DFT results

Task: estimate the DFT-PBEsol result for the band of the Si-N stretch of NH2 bonded to Hf and Si (mixed with the motion of the slab's own bonds; 4 modes per cell) at the reacting site after the step N-H* + Hf(OMe)4 → N-Hf(OMe)3* + MeOH on β-Si3N4(0001) functionalized with NH2 at 6.0/nm² and NH at 6.0/nm² (cell area 1.5 nm²) (remark: not checked against measurements; the product may have lower forms).
Answer: infrared intensity per cell for polarization perpendicular to the surface 160 km/mol

Task: estimate the DFT-PBEsol result for the band of the antisymmetric N-H stretch of NH2 bonded to Si (one mode per cell) at the reacting site after the step N-H* + SiMe3(NMe2) → N-SiMe3* + HNMe2 on Si(100)-(2×1) with coadsorbed NH2 and H (one pair per dimer, all NH2 along one edge of the dimer row) (cell area 1.2 nm²) (remark: not checked against measurements; the product may have lower forms; rough, from few k-points).
Answer: in-plane IR intensity per cell (x + y) 54 km/mol

Task: estimate the DFT-PBEsol result for the band of the bend of OH bonded to Si (mixed with the Si-O stretch of OH bonded to Si; motion of the slab's own bonds; the higher in wavenumber of 2 such; one mode per cell) at the reacting site before the step O-H* + SiMe3Cl → O-SiMe2Cl* + CH4 on a-SiO2 terminated by OH at an areal density of 4.1 nm⁻² (cell area 1.5 nm²) (remark: not checked against measurements; one small patch, and a learned potential made the glass; less sure, as it couples to atoms that were held; rough, from few k-points).
Answer: in-plane IR intensity per cell (x + y) 280 km/mol

Task: estimate the rev-vdW-DF2 result for the band of the Hf-F stretch of F bonded to two Hf (mixed with the antisymmetric Hf-F stretch of F bonded to three Hf; skeletal bend at Hf bonded to five F and three O; 6 modes per cell) on fluorinated monoclinic HfO2(-111), with 18.3 F per nm² (cell area 1.3 nm²) (remark: not checked against measurements; less sure, as it couples to atoms that were held).
Answer: infrared intensity per cell for polarization perpendicular to the surface 47 km/mol

Task: estimate the r²SCAN+rVV10 result for the band of the antisymmetric Mo-F stretch of F bonded to Mo (mixed with the bend of OH bonded to two Al; 2 modes per cell) at the reacting site before the step O-H* + O-MoF5* → (O)2MoF4* + HF (earlier: MoF6 binds at O-H and loses F as HF) on (0001)-oriented α-Al2O3 with a hydroxylated surface (15.3 bridging OH sites/nm²) (cell area 1.4 nm²) (remark: not checked against measurements; less sure, as it couples to atoms that were held).
Answer: infrared intensity per cell for polarization perpendicular to the surface 49 km/mol

Q: What does r²SCAN+rVV10 give for the band of the symmetric Ti-O stretch of O bonded to three Ti (mixed with the motion of the slab's own bonds; the 2nd highest in wavenumber of 3 such; 11 modes per cell) on TiN(111), with a full layer of O in the places of the next N (cell area 0.9 nm²) (remark: not checked against measurements; an idealized termination)?
A: The infrared intensity per cell for polarization perpendicular to the surface is 0.0 km/mol.

Task: estimate the DFT-PBEsol result for the band of the bend of OH bonded to two Sn (the higher in wavenumber of 2 such; 6 modes per cell) on hydroxylated rutile SnO2(110), with 4.7 terminal OH and 4.7 bridging OH per nm² (1.3 nm² cell) (remark: not checked against measurements).
Answer: infrared intensity per cell for polarization perpendicular to the surface 6.1 km/mol

Task: estimate the DFT-PBEsol result for the band of the wag of SiH2 bonded to two Si (mixed with the twist of SiH2 bonded to two Si; one mode per cell) at the reacting site after the step Si2H6(g) → Si2H5* + H* (at the two atoms of one dimer (bare Si and bare Si)) on clean Si0.75Ge0.25(001)-2×1 (cell area 2.4 nm²) (remark: not checked against measurements; the product may have lower forms; rough, from few k-points).
Answer: in-plane IR intensity per cell (x + y) 330 km/mol